First-principles data

Within r2SCAN+rVV10, Pd(001)/O-ended PtCoO2(01−11) is found to have an interfacial cleavage energy of 2.22 J m-2, a work of adhesion (limited to the metal's work of cohesion) of 2.22 J m-2, an equilibrium wetting angle θeq of 87 ° and an interface spacing of 1.41 Å.
Within r2SCAN+rVV10, P6/mmm La10Si8O3(10-10) grown on P-6m2 NbN(10-10) is found to have a work of separation (WoS) of 2.04 J m-2, a shortest film–substrate distance of 1.79 Å and a contact potential of -2.56 eV.
P63/mmc MnSb(10-10) grown on Fd-3m PrPt2(100) was studied in r2SCAN+rVV10, where its work of separation (WoS) equals 2.31 J m-2, its shortest film–substrate distance equals 2.57 Å and its contact potential equals 1.08 eV.
Ga(010) on MoB(112) (α-MoB structure) was studied in r2SCAN+rVV10, where its interfacial cleavage energy equals 2.59 J m-2, its work of adhesion (limited to the metal's work of cohesion) equals 2.59 J m-2, its equilibrium wetting angle θeq equals 16 ° and its interface spacing equals 1.75 Å.
Within r2SCAN+rVV10, Ru(0001) on ScB2(10−11) (aluminium diboride structure) is found to have an interfacial cleavage energy of 4.24 J m-2, a work of adhesion (limited to the metal's work of cohesion) of 4.24 J m-2, an equilibrium wetting angle θeq of 72 ° and an interface spacing of 1.76 Å.
Within r2SCAN+rVV10, C2/c Ta6S(001) grown on Pnma Ca2SiO4(100) (remark: this method failed a lab check: work of separation) is found to have a work of separation (WoS) of 1.48 J m-2.
F-43m AlP(110) on P212121 Rb2S5(001) was studied in r2SCAN+rVV10, where its work of separation (WoS) equals 0.40 J m-2, its shortest film–substrate distance equals 2.38 Å and its interfacial dipole shift equals 1.61 eV.
Within r2SCAN+rVV10, P63/mmc Li3As(10-10) grown on Pnma GeSe(100) is found to have a work of separation (WoS) of 0.61 J m-2, a shortest film–substrate distance of 2.46 Å and an interfacial dipole shift of -1.43 eV.
Within r2SCAN+rVV10, P-1 In4Sn3O12(001) grown on Cc Cu2GeS3(010) is found to have a work of separation (WoS) of 1.13 J m-2, a shortest film–substrate distance of 1.80 Å and an interfacial dipole shift of -0.09 eV.
Pm-3m FeRh(100) grown on I4/mmm MoSi2(001) was studied in r2SCAN+rVV10, where its work of separation (WoS) equals 4.90 J m-2, its shortest film–substrate distance equals 2.22 Å and its contact potential equals -0.26 eV.
Fm-3m Mg2Si(111) grown on P63/mmc WSe2(0001) was studied in r2SCAN+rVV10, where its work of separation (WoS) equals 0.43 J m-2, its shortest film–substrate distance equals 2.81 Å and its interfacial dipole shift equals -0.89 eV.
Y(0001)/TiB(101) was studied in r2SCAN+rVV10, where its interfacial cleavage energy equals 3.34 J m-2, its work of adhesion (limited to the metal's work of cohesion) equals 2.42 J m-2, its equilibrium wetting angle θeq equals 0 ° and its interface spacing equals 1.62 Å.
I4/mmm In(001) grown on Pmn21 Cu2CdSiSe4(010) was studied in r2SCAN+rVV10 (remark: this method failed a lab check: work of separation), where its work of separation (WoS) equals 0.44 J m-2.
F-43m BAs(110) grown on Amm2 BaTiO3(010) was studied in r2SCAN+rVV10, where its work of separation (WoS) equals 1.48 J m-2, its shortest film–substrate distance equals 1.43 Å and its interfacial dipole shift equals 1.36 eV.
Within r2SCAN+rVV10, P-3m1 CaMg2As2(0001) grown on C2221 Y3TaO7(110) is found to have a work of separation (WoS) of 1.17 J m-2, a shortest film–substrate distance of 2.00 Å and an interfacial dipole shift of 0.29 eV.
Within r2SCAN+rVV10, Rh(111)/rutile-structured TiO2(101) (remark: this method failed a lab check: a work of adhesion's change between two substrates) is found to have an interfacial cleavage energy of 1.52 J m-2, a work of adhesion (limited to the metal's work of cohesion) of 1.52 J m-2 and an equilibrium wetting angle θeq of 116 °.